DFT results

- Bi3AsSb4Se6Te6 (Pm): PBE+D3(BJ) (remark: doubtful: the gap is so narrow that the bands may be inverted) directionally averaged hole effective mass (harmonic mean) 0.128 m_0
- W5Mo (Cmmm): LDA DOS near EF (about ±0.2 eV) 0.508 states/eV per atom
- cubic aluminum phosphide, (110)-oriented surface, 5.8 Å film: HSE06 calculated min. direct gap 1.259 eV; vs lab value: bulk AlP (zincblende, F-43m): smallest direct gap = 3.63 eV (4 K, optical)
- FeSi-type AlPt, neutral Al-on-Pt antisite, 32-atom cell: PBEsol DOS near EF (about ±0.4 eV) 0.175 states/eV per atom
- ordered Ga0.5Al0.5P (P3m1), (11-20)-oriented surface, 7.6 Å film: PBEsol electron affinity (EA) 3.96 eV
- In2ScGaO6 (R3), neutral Ga interstitial, 40-atom cell: PBEsol greatest distance moved by any host atom 0.472 Å
- BeZnSnGeP4 (I-4): HSE06 calculated band gap Eg 1.77 eV
- Heusler MnNi2Sb, (110)-oriented surface, 4.2 Å film: r2SCAN+rVV10 workfunction 4.38 eV